[DFT (r2SCAN)] WSi2 (#139), free-standing (001) slab, 3.12 nm thick,, 24 atomic layers thick, Si surface and W subsurface layers 1.29 Å apart on each side before relaxation, [010] transport at 300 K, resolved by projection onto atom-centered spheres: fraction of the ballistic conductance carried by layer 1 from the top (Si) = 5.4 %, fraction of the ballistic conductance carried by layer 2 from the top (W) = 16.5 %, fraction of the ballistic conductance carried by layer 3 from the top (Si) = 0.5 %, fraction of the ballistic conductance carried by layer 4 from the top (Si) = 1.2 %, fraction of the ballistic conductance carried by layer 5 from the top (W) = 8.2 %, fraction of the ballistic conductance carried by layer 6 from the top (Si) = 0.7 %
[DFT (r2SCAN)] AuAl2 (Fm-3m), free-standing 1.49 nm diameter [110] nanowire, 41 atoms per repeat, as Al27Au14, 300 K, current along the wire, by projection on atomic spheres (remark: partly reconstructed from the ideal cut): G_undercoordinated/G_total (ballistic) = 65.0 %
[DFT (r2SCAN)] CuAl2 (#140), free-standing (110) slab, 4.8 nm thick,, 45 atomic planes thick, aluminum outermost on each side, initially 1.35 Å from the aluminum plane beneath, conduction along [001] at 300 K, decomposed by atomic-sphere weights: fraction of the ballistic conductance carried by layer 37 from the top (Al) = 2.0 %, fraction of the ballistic conductance carried by layer 38 from the top (Al) = 1.0 %, fraction of the ballistic conductance carried by layer 39 from the top (Cu) = 4.9 %, fraction of the ballistic conductance carried by layer 40 from the top (Al) = 1.0 %, fraction of the ballistic conductance carried by layer 41 from the top (Al) = 2.0 %, fraction of the ballistic conductance carried by layer 42 from the top (Al) = 0.9 %
[DFT (r2SCAN)] TiSi2 (#70), free-standing (111) slab, 1.24 nm thick,, a < b < c setting, 20 atomic layers, Si-terminated on both faces with the cut 0.28 Å above the next Si layer, ordered H adlayer of 4.4 atoms/nm² on the top face, 300 K, current along [1-10], projected onto atomic spheres: G_ads/G_total (ballistic, adsorbed H) = 0.2 %, fraction of the ballistic conductance carried by layer 1 from the top (Si) = 1.7 %, fraction of the ballistic conductance carried by layer 2 from the top (Si) = 1.4 %, fraction of the ballistic conductance carried by layer 3 from the top (Si) = 1.9 %, fraction of the ballistic conductance carried by layer 4 from the top (Ti) = 11.3 %, fraction of the ballistic conductance carried by layer 5 from the top (Ti) = 11.6 %